DFT results

| crystal | space group | case | expt. | theory | remark | electron affinity [eV] |
|---|---|---|---|---|---|---|
| (110)-oriented zinc-blende InSb surface | #216 | 4.6 Å film | electron affinity 4.59 eV (single crystal, (110) face, photoelectric threshold minus gap) | WC | - | 3.57 |
| (010)-oriented AlIn₂P₃ surface | #44 | 18.2 Å film | - | HSE06@PBE | - | 3.83 |
| (100)-oriented In₅As₄Sb surface | #119 | 6.6 Å film | - | r²SCAN | - | 4.47 |
| Sb₂Te₃ | - | nanosheet | - | PBE | - | 4.37 |
| (101̄0)-oriented wurtzite AlN surface | #186 | 13.5 Å film | AlN (P63mc): electron affinity 1.9 eV | HSE06@PBE | - | 2.62 |
| SnGeSe₂ | #26 | nanosheet, 2 layers | - | PBE0@PBE | doubtful | 3.45 |
| InGaAlAs3 | P3m1 | (11-20) surface, 6.2 Å film | - | HSE06@PBE | - | 4.48 |
| (001)-oriented perovskite ZrBaS₃ surface | #62 | 7.0 Å film | - | PBE | - | 4.24 |